Simulation summary

formula	space group	system	theory	calculated electronic band gap [eV]
C6H16CoN10O8	P-1	+2.4% biaxial strain in the (001) plane	r2SCAN+D3(BJ)	1.94
Ge₇C	P4̄3m	-	optB88-vdW	0.00
LiAgAl2Sn2Se8	Imm2	+1% uniaxial strain along [001]	GW (G0W0@PBEsol)	0.60
Pb₄STe₃	R3̄m	-3% biaxial strain in the (0001) plane	GW (G0W0@r2SCAN)	0.33
Mo3Se4Te2	P3m1	at 4 GPa	r2SCANh	0.93
Co₆PtPd	P4/mmm	-	r2SCAN+rVV10	0.00
AuHSe	P-1	-	PBEsol+D3	0.00
Cu₄Mg₂SiGeS₈	Amm2	-	DFT-HSE06	2.34
InGaSSe	R3m	-	r2SCAN+rVV10	1.12
Hg₃SSe₂	P3m1	+2% uniaxial strain along [0001], other dimensions held	DFT-r2SCAN	0.00
W₃S₂Se₂Te₂	P3m1	at 0.5 GPa	evGW@r2SCAN	1.09
NbIr₂Cu₃Al₂	P3m1	-	DFT-PBEsol	0.00